Calculated properties

| crystal | symmetry | case | functional | remark | result |
|---|---|---|---|---|---|
| ordered In0.5Ga0.5S0.75Se0.25 | Pm | - | GGA-PBE | doubtful | hole mass (harmonic mean over directions) 0.544 m_e |
| Hg2ZnTe3 | C2 | -2% biaxial strain in the (100) plane | GGA-PBE | - | mean in-plane stress, positive in tension -0.653 GPa |
| copper gallium oxide | P63/mmc | constrained to the CuInO2 lattice | TPSS | doubtful | density of states within about 0.2 eV of the Fermi level 0.059 states/eV per atom |
| Ge2BiGaTe5 | P3m1 | - | rev-vdW-DF2 | - | density 6.762 g/cm³; mean distance to the nearest neighbour 2.946 Å; lattice constant a 4.229 Å; lattice constant c 16.84 Å; mean distance from the Bi site to its 6 nearest neighbours 3.163 Å |
| VNbC2 | R-3m | constrained to the TaNbC2 lattice | DFT-LDA | - | density of states within about 0.2 eV of the Fermi level 0.487 states/eV per atom; mean Fermi velocity 4.453 10⁵ m/s |
| ScGaN2 | R-3m | +0.75% uniaxial strain along [0001] | GGA-PBE | - | mean transverse strain -0.126 % |
| CsCu2Br3 | Cmcm | ε = +1% along [010], all other strain components zero | r²SCAN | - | hole mass (harmonic mean over directions) 2.106 m_e; energy relative to the unstrained cell 0.045 meV/atom; uniaxial stress, positive in tension 0.159 GPa |
| Pb2SnTe4 | Ama2 | - | r²SCAN | - | calculated band gap 0.80 eV |
| Zr5C2N3 | R-3m | - | GGA-PBEsol | - | density of states within about 0.2 eV of the Fermi level 0.254 states/eV per atom |
| Mo2Co | Fm-3m | at 3 gigapascals | DFT-LDA | - | volume 14.7 Å³ per atom |
| MgZn2SeTe2 | Imm2 | (001)-plane biaxial strain: -2.4%, cell clamped out of plane | GGA-PBEsol | - | energy relative to the unstrained cell 11.68 meV/atom; mean in-plane stress, positive in tension -2.880 GPa |
| LuIn2Ge | P4/mmm | - | LDA (VWN) | - | density of states within about 0.2 eV of the Fermi level 0.380 states/eV per atom; mean Fermi velocity 7.503 10⁵ m/s |
| Al3PAs2 | P3m1 | - | GGA-PBEsol | - | mean electron effective mass 0.32 electron masses |
| GeBiSbSe4 | Cm | - | optB88-vdW | - | formation energy -0.34 eV per atom |
| Li2ScTaRh4 | R-3m | - | PW91 | - | density of states within about 0.2 eV of the Fermi level 0.456 states/eV per atom |
| Ge2SbGaTe5 | P3m1 | - | LDA+SOC | - | calculated band gap 0.00 eV |
| cadmium cyanamide | R-3m | - | MACE-MPA-0 (machine-learned potential) | without LO-TO splitting | highest zone-center phonon frequency 2037 cm⁻¹ |
| Cr3Pd5Pb2 | R-3m | - | GGA-PBE | - | formation energy 0.01 eV per atom |
| MgCdZnTe3 | P3m1 | - | r²SCAN | - | hole mass (harmonic mean over directions) 0.286 m_e; shear modulus (Hill average) 16.20 GPa; Young's modulus (Hill average) 43.00 GPa; elastic constant C11 65.86 GPa; elastic constant C12 29.37 GPa |
| ordered Hg0.5Zn0.5Se0.5Te0.5 | R3m | (0001)-plane biaxial strain: +2.4%, cell clamped out of plane | r2SCAN0+D4 | - | calculated band gap 1.17 eV |
| CoVS2Br2 | - | two-dimensional (2D) nanosheet | DFT-LDA | - | largest spin moment on one atom 1.557 μB |
| Ru4Co | R-3m | +2.4% isotropic strain within the (0001) plane | PET-OMat-S (machine-learned potential) | - | volume 13.8 Å³ per atom |
| Hf5CrN6 | P4/mmm | on the lattice of Hf5TiN6 | GGA-PBEsol | - | net magnetic moment 0.21 μB per atom |
| ordered CuIn0.5Al0.5S2 | P-3m1 | - | WC | - | calculated band gap 1.08 eV |
| SnF2Br2 | Cmmm | - | r2SCAN+D3(BJ) | doubtful | hole mass (harmonic mean over directions) 3.304 m_e |
| ScTe2Bi3Se | R3m | - | PBE+D3(BJ) | - | lattice constant a 3.901 Å; lattice constant c 46.28 Å; density 8.218 g/cm³; mean distance to the nearest neighbour 2.971 Å |
| ZrWSi2 | Pmmm | - | PET-OMAD-S (machine-learned potential) | without LO-TO splitting | highest zone-center phonon frequency 432 cm⁻¹ |
| Ge2InBiTe5 | P-3m1 | - | DFT-LDA | - | volume 28.8 Å³ per atom |
| ZrPt2Se6 | P-3m1 | - | GGA-PBE | - | density of states within about 0.2 eV of the Fermi level 0.148 states/eV per atom |
| ordered Hf0.5Ti1.5NbN3 | P3m1 | - | RPBE | - | density of states within about 0.4 eV of the Fermi level 0.423 states/eV per atom |
| ordered GaTe0.25Se0.5S0.25 | P3m1 | - | DFT-LDA | - | bulk modulus 32 GPa |
| PbB2GeO6 | R-3 | -0.5% isotropic strain within the (0001) plane | GGA-PBE | - | strain normal to the (0001) plane 0.627 % |